Calculations on oxygen interstitial in a-InGaZnO$_4$ (at a site where it rests at charge 0 as a peroxide ion, with O bonded to Ga at 2.00 Å, Zn at 2.28 Å, and O bonded to Ga at 1.93 Å, Zn at 2.14 Å, In at 2.43 Å) with HSE06 (relaxed in HSE06) (remark: a learned potential made the glass; not checked against measurements, and a related check on crystals missed; one site in one model; includes a lasting rearrangement of the glass; a lower form of another sort isn't counted) yield a correlation energy U including structural relaxation of -1.32 eV.